Computed values

| Compound | Symmetry | Case | Theory | Remark | Mean lateral strain ε_lat [%] |
|---|---|---|---|---|---|
| alpha-manganese(II,III) oxide | - | under uniaxial strain of -0.75% in the [001] direction | PBE | not the ground state | 0.208 |
| BiSb5Te6 | P3m1, trigonal | under uniaxial strain of +1% in the [11-20] direction | PBE+D3(BJ) | - | -0.339 |
| PbCdSSe | P3m1 | -0.5% uniaxial strain along [11-20] | r2SCAN | - | 0.165 |
| Bi2RuFeO6 | R3, rhombohedral | under uniaxial strain of +0.8% in the [0001] direction | PBE | - | -0.180 |
| TiTaRu2 | P4/mmm, tetragonal | under uniaxial strain of +1% in the [001] direction | PBEsol | - | -0.378 |
| HfSeTe | P3m1, trigonal | under uniaxial strain of +3% in the [1-100] direction | PBE+D3(BJ) | - | -0.543 |
| PbSnO2 | P4mm, tetragonal | under uniaxial strain of +0.5% in the [110] direction | rev-vdW-DF2 | - | -0.148 |
| AlCu | R-3m, rhombohedral | under uniaxial strain of +1% in the [0001] direction | PBE | - | -0.242 |